When Cd MOF-74 with Mg on 3 of six sites and F on its rings is calculated with r2SCAN-D4, the PH3 binding energy is 79.4 kJ/mol, the CO2 binding energy is 53.4 kJ/mol and the diameter of the largest free sphere (Df) is 10 angstrom. We ran PBE-D3 on Mg-MOF-74 with Ni substituted at 1 of the six metal sites and H on the linker rings and found that its PH3 binding energy is 95.2 kJ/mol, its CO2 binding energy is 43.2 kJ/mol, its theoretical density is 0.942 g/cm3 and its diameter of the largest free sphere (Df) is 11 angstrom. When Mg MOF-74 with Ni on 3 of six sites and F on its rings is calculated with PBE-D3, the PH3 binding energy is 96.3 kJ/mol, the CO2 binding energy is 44.2 kJ/mol, the theoretical density is 1.18 g/cm3 and the diameter of the largest free sphere (Df) is 9.7 angstrom. When MOF-74(Zn) with Zn occupying 3 out of 6 metal positions and N on the aromatic rings is calculated with r2SCAN-D4, the PH3 binding energy is 65.4 kJ/mol, the theoretical density is 1.32 g/cm3, the largest cavity diameter is 11.2 angstrom and the diameter of the largest free sphere (Df) is 11 angstrom. We ran PBE-D4 on Mg MOF-74 with Zn on 1 of six sites and Cl on its rings and found that its PH3 binding energy is 78.2 kJ/mol, its theoretical density is 1.21 g/cm3, its largest cavity diameter is 9.63 angstrom and its diameter of the largest free sphere (Df) is 8.3 angstrom. When Zn MOF-74 with Mn on 2 of six sites and N on its rings is calculated with r2SCAN-D4, the PH3 binding energy is 68.8 kJ/mol, the CO2 binding energy is 44.2 kJ/mol, the largest cavity diameter is 11.1 angstrom and the diameter of the largest free sphere (Df) is 10 angstrom. We ran PBE-D3 on Mg-MOF-74 with Mn substituted at 3 of the six metal sites and Cl on the linker rings and found that its PH3 binding energy is 71.9 kJ/mol, its theoretical density is 1.24 g/cm3 and its diameter of the largest free sphere (Df) is 8.5 angstrom. When Mg-MOF-74 with Ni substituted at 1 of the six metal sites and Cl on the linker rings is calculated with PBE-D4, the PH3 binding energy is 107 kJ/mol, the CO2 binding energy is 50.9 kJ/mol, the theoretical density is 1.21 g/cm3 and the diameter of the largest free sphere (Df) is 8.0 angstrom.